First-principles data

DFT-PBEsol predicts that the Ti-Mn-Co-Ga compound TiMnCoGa in F-43m, cubic has a ΔEf of -0.38 eV per atom.
DFT-PBEsol gives Ag2AlFeS4 (silver aluminum iron sulfide) in I-4, tetragonal a density of states within about 0.4 eV of the Fermi energy of 0.427 states/eV per atom, a DOS spin polarization near EF of -9.39 % and a largest local magnetic moment (spin contribution) of 3.371 μB.
DFT-PBEsol predicts that HfW2N (hafnium tungsten nitride) in P4/nmm, tetragonal has a density of states within about 0.4 eV of the Fermi energy of 0.509 states/eV per atom.
hybrid DFT (HSE06) gives CsHTe in P21/m, monoclinic a computed energy gap of 3.39 eV.
DFT (r2SCAN) predicts that Hf2GaB (hafnium gallium boride) in R3m, rhombohedral has an atomic volume of 17.5 Å3/atom.
DFT-PBEsol predicts that In2SeS in P2/m, monoclinic ((1,1) superlattice) (remark: doubtful: it relaxed to a cell whose proportions differ from the given one's by over 8%) has a me* of 0.19 mₑ.
AM05 predicts that the Sc-Ru-Co compound Sc3Ru2Co in Cmmm, orthorhombic has a density of states within about 0.4 eV of the Fermi energy of 0.868 states/eV per atom.
DFT-PBEsol gives the Y-Co-Ni compound YCo3Ni2 in P6/mmm, hexagonal a mass per unit volume of 8.120 g cm⁻³, an average nearest-neighbour interatomic distance of 2.460 angstrom, a lattice parameter a of 4.781 angstrom, a lattice parameter c of 3.957 angstrom and an average distance from Co to its 8 nearest neighbors of 2.402 angstrom.
DFT (r2SCAN) gives Ni2AgPb in I4/mmm a mass per unit volume of 11.83 g cm⁻³, an average nearest-neighbour interatomic distance of 2.701 angstrom, a lattice parameter a of 4.419 angstrom, a lattice parameter c of 6.215 angstrom and an average distance from Ag to its 12 nearest neighbors of 2.840 angstrom.
PET-OMAD-S (machine-learned potential) gives HfZrCSe in P-6m2, hexagonal a ΔEf of -1.30 eV per atom.
DFT-PBEsol gives wolframite-type MnMoO4 in P2/c a ΔEf of -1.90 eV per atom. When MnMoO4 (C2/m) is measured, the formation enthalpy is -1192 kJ/mol (298 K).
TM gives the Mo-Co-Ni compound Mo2CoNi in Pmm2, orthorhombic a density of states within about 0.4 eV of the Fermi energy of 0.871 states/eV per atom.